compound & space group & theory & computed HOMO-LUMO gap [eV] \\
\hline
IrMnO4 & I41md & r2SCAN & 0.120 \\